Calculations on ZrScC4 in P6/mmm with HSE yield a calculated band gap E_g of 0.0 eV.
With HSE, we obtain for trigonal francium hafnium fluoride Fr2HfF6 in P-3m1 a calculated band gap E_g of 8.9 eV.
Calculations on trigonal Ga4Al2As3Sb3 in P3m1 (-1.5% isotropic strain within the (0001) plane) with HSE yield a calculated band gap E_g of 0.5 eV.
With PBE0@PBE, we obtain for cubic NaBa2O6Br in Fm-3m (same cell size and shape as NaBa2O6I) a calculated band gap E_g of 3.2 eV.
With GW (G₀W₀@PBEsol), we obtain for Cs2PdHgBr6 in I4/mmm a calculated band gap E_g of 2.2 eV.
Calculations on monoclinic Ta5W2 intermetallic in C2/m (biaxially strained by -1.5% in the (001) plane, cell otherwise fixed) with r²SCAN+SOC yield a calculated band gap E_g of 0.0 eV.
Calculations on AsGa3N4 in Pmm2 with MS-B86bl yield a calculated band gap E_g of 0.0 eV.
With OFR2, we obtain for orthorhombic Nb2PtNi3 intermetallic in Pmm2 a calculated band gap E_g of 0.0 eV.